DFT results

Within DD-RSH-CAM, monoclinic Ga<sub>2</sub>TeSe<sub>4</sub> (C2/m) is found to have a calculated bandgap of 1.86 eV.

The point defect P<sub>O</sub> in rhombohedral K<sub>2</sub>H<sub>6</sub>PbO<sub>6</sub> (R-3) (1 out of 24) was studied in DFT-HSE06 (remark: doubtful: two programs disagree under PBEsol), where its maximum local spin moment equals 0.132 μ_B.

Within DFT-r2SCAN, a (11-20)-oriented film of Sc<sub>2</sub>InS (slab thickness of about 9 Å, indexed in the ordered cell, S atoms nearest the surface replaced with Se) is found to have a near-Fermi-level density of states (DOS, window half-width ≈ 0.2 eV) of 0.679 states/eV per atom.

tetragonal CaRuNiGa<sub>2</sub> (I-4m2) was studied in DFT-HSE06 (remark: doubtful: it includes the strain energy of another functional's geometry), where its E<sub>f</sub> equals -0.44 eV per atom.

The point defect V<sub>Si</sub><sup>×</sup> in tetragonal Nb<sub>4</sub>ZnSi (P4/mcc) (24-site supercell) was studied in r2SCAN+D3(BJ), where its near-Fermi-level density of states (DOS, window half-width ≈ 0.4 eV) equals 0.743 states/eV per atom.

A (110)-oriented surface of cubic ScMnRh<sub>2</sub> (Fm-3m) (8.7 Å thick layer) was studied in DFT-r2SCAN, where its near-Fermi-level density of states (DOS, window half-width ≈ 0.2 eV) equals 0.513 states/eV per atom, its spin polarization around the Fermi energy equals -16.03 % and its maximum local spin moment equals 4.270 μ_B.

Within DFT-r2SCAN, the (101) surface of MnCo5 (P4/mmm) (4.7 Å film) is found to have an E<sub>vac</sub> − E<sub>F</sub> of 4.50 eV.

Within vdW-DF-cx, a (10-10)-oriented surface of hexagonal VNi<sub>3</sub> (P6<sub>3</sub>/mmc) (8.5 Å thick layer) is found to have an E<sub>vac</sub> − E<sub>F</sub> of 4.52 eV.

The point defect Al<sub>Cu</sub> in orthorhombic Sr<sub>2</sub>CuF<sub>6</sub> (Cmce) (1 out of 4) was studied in DFT-PBEsol (remark: doubtful), where its net spin magnetization integrated over the cell equals 2 μ_B and its maximum local spin moment equals 0.642 μ_B.

A (110)-oriented surface of orthorhombic GaAl<sub>2</sub>P<sub>3</sub> (C222<sub>1</sub>) (15.5 Å thick layer) was studied in mBEEF (remark: doubtful: it includes the strain energy of another functional's geometry), where its surface formation energy equals 1.65 J m-2.

Within DFT (LDA), the (110) surface of Ti3GaO (Cmcm) (11.8 Å film) (remark: doubtful: it includes the strain energy of another functional's geometry) is found to have a surface formation energy of 2.41 J m-2.

Within DFT-r2SCAN, triclinic ordered Y<sub>3</sub>GaSe<sub>4.5</sub>S<sub>1.5</sub> (P1) (remark: doubtful) is found to have a conduction-band effective mass of 0.75 m₀.

Within GAM, a (110)-oriented surface of tetragonal CoPt<sub>8</sub> (I4/mmm) (5.8 Å thick layer) (remark: doubtful) is found to have an E<sub>vac</sub> − E<sub>F</sub> of 5.29 eV.

cubic Ir<sub>2</sub>ZnAl (Fm-3m) was studied in DFT-r2SCAN, where its volume per atom equals 13.4 Å^3/atom.

monoclinic CoCu<sub>5</sub> (Pm) was studied in DFT-r2SCAN, where its unit-cell parameter a equals 2.468 Å, its lattice constant b equals 4.183 Å, its unit cell dimension c equals 6.748 Å, its mass density equals 9.131 g/cm³, its average nearest-neighbor distance equals 2.468 Å and its mean nearest-neighbour (NN) distance of cobalt for a coordination number of 12 equals 2.526 Å.

The point defect Bi<sub>S</sub> (site 1 of 3) in hexagonal BeLa<sub>3</sub>AlS<sub>7</sub> (P6<sub>3</sub>) (1 out of 28) was studied in optB86b-vdW, where its net spin magnetization integrated over the cell equals 1.002 μ_B and its maximum local spin moment equals 0.308 μ_B.

Within DFT-HSE06, the (10-10) surface of Fe3Al2Si (P63/mmc) (8.3 Å film) is found to have a calculated bandgap of 0.00 eV.

tetragonal Ta<sub>5</sub>Mo<sub>4</sub> (I4/mmm) was studied in r2SCAN+SOC (remark: doubtful: it includes the strain energy of another functional's geometry), where its E<sub>f</sub> equals -0.17 eV per atom.

The point defect Ti<sub>Hf</sub> (12-fold site) in triclinic Hf<sub>3</sub>Ni<sub>7</sub> (P-1) (16.7% Ti-doped) was studied in DFT-HSE06, where its near-Fermi-level density of states (DOS, window half-width ≈ 0.4 eV) equals 0.427 states/eV per atom.

Within DFT-PBEsol, a (11-20)-oriented surface of trigonal LaZrPd<sub>2</sub>Sb<sub>2</sub> (P-3m1) (9.1 Å thick layer) is found to have a near-Fermi-level density of states (DOS, window half-width ≈ 0.2 eV) of 0.741 states/eV per atom.

orthorhombic MoPd<sub>5</sub> (Cmmm) was studied in r2SCAN+D3(BJ)-ATM, where its near-Fermi-level density of states (DOS, window half-width ≈ 0.4 eV) equals 0.870 states/eV per atom.

Within DFT-HSE06, rhombohedral Sc<sub>4</sub>Ti<sub>2</sub>Zn<sub>7</sub> (R3m) is found to have a calculated bandgap of 0.00 eV.

orthorhombic Rb<sub>2</sub>NiSb<sub>2</sub> (Cmcm) was studied in DFT-r2SCAN, where its E<sub>f</sub> equals -0.43 eV per atom.

A sheet of 4Hb-TaS2 (P63/mmc) (3 layers) was studied in r2SCAN+D3(BJ), where its near-Fermi-level density of states (DOS, window half-width ≈ 0.2 eV) equals 0.534 states/eV per atom.

Within DFT-HSE06, a (110)-oriented surface of tetragonal FeCoPt (I4mm) (3.8 Å thick layer) (remark: doubtful: it includes the strain energy of another functional's geometry) is found to have a surface formation energy of 1.94 J m-2.

tetragonal ordered HgGe<sub>0.5</sub>Si<sub>0.5</sub>P<sub>2</sub> (I-4) was studied in DFT (LDA), where its elastic stiffness c33 equals 119.6 GPa, its elastic stiffness c44 equals 58.06 GPa, its frequency of the highest optical mode at Γ in the computed cell equals 471.7 cm^-1, its Poisson's ratio (Hill) equals 0.289, its polycrystalline P-wave velocity equals 4.882 km/s and its transverse sound velocity v<sub>t</sub> of the polycrystalline aggregate equals 2.660 km/s.

Within DFT-PBEsol, a (100)-oriented surface of orthorhombic Ga<sub>5</sub>NP<sub>4</sub> (Imm2) (5.6 Å thick layer) is found to have a surface formation energy of 0.91 J m-2.

Within SevenNet-l3i5 (machine-learned potential), the (110) surface of W3Cr (Fm-3m) (4.4 Å film) is found to have a surface formation energy of 3.52 J m-2.

Within PET-OMat-S (machine-learned potential), monoclinic Cu<sub>2</sub>ZnSiS<sub>2</sub>Se<sub>2</sub> (C2) is found to have a shear modulus (VRH average) of 32.34 GPa, a VRH-averaged elastic modulus E of 84.34 GPa and a Poisson's ratio (Hill) of 0.304.

The point defect Sr<sub>i</sub><sup>×</sup> in tetragonal SrMgAg<sub>5</sub> (I-4m2) (28-atom host supercell, chemical potentials taken from the elemental phases) was studied in DFT-HSE06 (remark: doubtful: it includes the strain energy of another functional's geometry), where its E<sub>f</sub> equals 4.36 eV.

Within DFT-HSE06, the (11-20) surface of KLiS (P63/mmc) (4.2 Å film) is found to have an electron affinity (EA) of 1.30 eV.

Within r2SCAN+SOC, the point defect In<sub>Ta</sub> in L12 TaRh<sub>3</sub> (1 out of 8) (remark: doubtful) is found to have a substitution energy of 1.54 eV.